Calculated properties

r2SCAN meta-GGA run on Hf2GaAs3 in P-4m2 (remark: metallic, and in good metals electrons carry most of the heat) finished: carrier thermal conductivity at 300 K according to the Wiedemann–Franz law = 25 W/m-K, B/G ratio = 1.80, longitudinal speed of sound = 4.62 km/s, transverse wave speed c_T = 2.61 km/s, v_m = 2.90 km/s, Debye temperature θ_D = 327 K, minimum lattice thermal conductivity = 0.78 W/m-K
r2SCAN+rVV10 run on Ni2RhTe6 in P-31m finished: ρ × λ (worst axis) = 26.1 ×10⁻¹⁶ Ω m²
r2SCAN meta-GGA run on CaRhBi in Pnma finished: ε_2^inter(3 eV) = 9.5, ε_2^inter(5 eV) = 7.1
r2SCAN meta-GGA run on Rh2NiSn in I4/mmm finished: bare intraband plasma frequency ħω_p = 5.09 eV, minimum unscreened ħω_p over polarizations = 4.47 eV, lowest volume plasmon energy E_p = 16.50 eV, −Re(ε)/Im(ε) at a wavelength of 633 nm = 0.07, solar absorptance α_s (opaque) = 39 %, T_vis of a 10 nm film = 20 %
r2SCAN meta-GGA run on MgCoAl5 in P4/mmm finished: ε_2^inter(0.5 eV) = 33, ε_2^inter(0.75 eV) = 55, ε_2^inter(1 eV) = 37, ε_2^inter(1.25 eV) = 50, ε_2^inter(1.5 eV) = 45, ε_2^inter(2 eV) = 33
r2SCAN+rVV10 run on Ag2MgGaTe4 in I-4 finished: average QTAIM atomic volume of Ag = 24.9 Å³, average QTAIM atomic volume of Mg = 7.7 Å³, average QTAIM atomic volume of Ga = 18.1 Å³, average QTAIM atomic volume of Te = 43.3 Å³
r2SCAN meta-GGA run on Ti3Si in Pm-3m finished: ħω_p = 3.49 eV, Fermi velocity v_F (rms) = 3.06 ×10⁵ m/s, ρ_0 × λ = 12.9 ×10⁻¹⁶ Ω m²
r2SCAN+U run on BaCoRhO6 in P1 finished: average partial charge on barium by Bader partitioning = 1.70 e, average partial charge on cobalt by Bader partitioning = 1.69 e, average partial charge on rhodium by Bader partitioning = 1.94 e, average partial charge on oxygen by Bader partitioning = -0.89 e